Formula & Space group & Case & Functional & Remark & Result & measured \\
\hline
Nb$_4$GaC$_2$P & P-6m2 & at a pressure of 4.5 GPa & LDA & - & reflectance at 589 nm 51.12 %; refractive index at 589 nm 3.841; imaginary refractive index (589 nm) 2.828; refractive index at 193 nm 2.190; imaginary refractive index (193 nm) 2.572 & - \\
CaCu$_4$P$_2$ & Cmmm & - & PBEsol & - & reflectance at 589 nm 51.15 %; refractive index at 589 nm 2.679; imaginary refractive index (589 nm) 2.898; refractive index at 193 nm 1.692; imaginary refractive index (193 nm) 1.827 & - \\
Ni$_2$In & Cmcm & ε = +3% along [100], all other strain components zero & r2SCAN & - & reflectance at 589 nm 53.92 %; refractive index at 589 nm 1.914; imaginary refractive index (589 nm) 2.850; refractive index at 193 nm 1.208; imaginary refractive index (193 nm) 2.254 & - \\
Cs$_4$Sr$_2$Cl$_4$IBr$_3$ & Amm2 & - & rSCAN & doubtful & reflectance at 589 nm 6.636 %; refractive index at 589 nm 1.694; imaginary refractive index (589 nm) 0.000; imaginary refractive index (193 nm) 0.590 & - \\
V$_5$Ir & Cmmm & at a pressure of 4 GPa & PBEsol & - & reflectance at 589 nm 62.14 %; refractive index at 589 nm 3.490; imaginary refractive index (589 nm) 4.088; refractive index at 193 nm 1.069; imaginary refractive index (193 nm) 2.588 & - \\
InLuGe$_2$O$_7$ & C2/m & using the InScGe$_2$O$_7$ cell parameters & r2SCAN & - & reflectance at 589 nm 9.342 %; refractive index at 589 nm 1.880; imaginary refractive index (589 nm) 0.000; refractive index at 193 nm 2.180; imaginary refractive index (193 nm) 0.363 & - \\
TiSnPtSe6 & P3m1 & +2% uniaxial strain along [1-100] & r2SCAN+D3(BJ) & - & reflectance at 589 nm 44.54 %; refractive index at 589 nm 3.832; imaginary refractive index (589 nm) 2.071; refractive index at 193 nm 2.250; imaginary refractive index (193 nm) 2.000 & - \\
Y$_3$PdLi$_2$ & P4/mmm & - & PBEsol & - & reflectance at 589 nm 53.00 %; refractive index at 589 nm 1.843; imaginary refractive index (589 nm) 2.757; refractive index at 193 nm 1.085; imaginary refractive index (193 nm) 1.720 & - \\
CaBPO$_5$ & P3$_2$21 & - & HSE06+BSE & - & reflectance at 589 nm 7.255 %; refractive index at 589 nm 1.737 & - \\
CdMgSe2 & Pmmn & - & rev-vdW-DF2 & - & reflectance at 589 nm 29.62 %; refractive index at 589 nm 3.267; refractive index at 193 nm 1.918; imaginary refractive index (193 nm) 1.619 & - \\
Ti$_6$Al$_2$O & P-3m1 & at a pressure of 6 GPa & r2SCAN & - & reflectance at 589 nm 53.83 %; refractive index at 589 nm 3.239; imaginary refractive index (589 nm) 3.177; refractive index at 193 nm 1.448; imaginary refractive index (193 nm) 1.848 & - \\
CaNbVO$_6$ & Cm & shear strain of +4.5% between the [010] and [100] directions & PBEsol & doubtful: two programs disagree under PBEsol & reflectance at 589 nm 20.08 %; imaginary refractive index (193 nm) 1.390 & - \\
Sn2STe & R-3m & - & r2SCAN+rVV10 & - & reflectance at 589 nm 66.87 %; refractive index at 589 nm 4.639; imaginary refractive index (589 nm) 4.921; refractive index at 193 nm 0.884; imaginary refractive index (193 nm) 1.711 & - \\
MgPd$_3$Cu$_2$ & P-3m1 & (10-10)-plane biaxial strain: +3% & PBEsol & - & reflectance at 589 nm 60.83 %; refractive index at 589 nm 2.310; imaginary refractive index (589 nm) 3.554; refractive index at 193 nm 1.089; imaginary refractive index (193 nm) 1.369 & - \\
HgO & R3m & using the CdO cell parameters & r2SCAN & - & reflectance at 589 nm 20.76 %; refractive index at 589 nm 2.264; imaginary refractive index (589 nm) 0.880; refractive index at 193 nm 1.795; imaginary refractive index (193 nm) 0.459 & unstrained HgO (yellow, Pnma): refractive index 2.37 \\
Rb2N2F & C2/m & on the lattice of K2N2F & PBEsol & - & reflectance at 589 nm 0.051 %; refractive index at 589 nm 1.029; imaginary refractive index (589 nm) 0.036; refractive index at 193 nm 1.698; imaginary refractive index (193 nm) 0.099 & - \\